FrAu (Pm-3m)
functional: r²SCAN shifted to the HSE06 gap
direct absorption coefficient at 589 nm: 6.3 per μm
ideal PCE at 0.5 μm absorber thickness (direct transitions only): 13.2 %

cubic Cs2NaZrCl6 (Fm-3m, no. 225)
functional: r²SCAN+rVV10 shifted to the HSE06 gap
direct absorption coefficient at 589 nm: 0.00 per μm
ideal PCE at 0.5 μm absorber thickness (direct transitions only): 6.9 %

MgHg3Se4 (P-43m)
functional: r²SCAN+rVV10 shifted to the HSE06 gap
direct absorption coefficient at 589 nm: 9.6 per μm
ideal PCE at 0.5 μm absorber thickness (direct transitions only): 24.4 %

cubic Rb2SBr6 (Fm-3m, no. 225)
functional: r²SCAN+rVV10 shifted to the HSE06 gap
direct absorption coefficient at 589 nm: 0.00 per μm
ideal PCE at 0.5 μm absorber thickness (direct transitions only): 12.7 %

BaSi2 (P4332)
functional: r²SCAN shifted to the HSE06 gap
direct absorption coefficient at 589 nm: 50 per μm
ideal PCE at 0.5 μm absorber thickness (direct transitions only): 7.6 %

cubic KHgF3 (Pm-3m, no. 221)
functional: r²SCAN shifted to the HSE06 gap
direct absorption coefficient at 589 nm: 0.00 per μm
ideal PCE at 0.5 μm absorber thickness (direct transitions only): 0.0 %

HfAuAl (F-43m)
functional: r²SCAN shifted to the HSE06 gap
direct absorption coefficient at 589 nm: 29 per μm
ideal PCE at 0.5 μm absorber thickness (direct transitions only): 25.3 %

cubic Rb4AgPu3O12 (Im-3m, no. 229)
functional: r²SCAN shifted to the HSE06 gap
direct absorption coefficient at 589 nm: 0.00 per μm
ideal PCE at 0.5 μm absorber thickness (direct transitions only): 14.1 %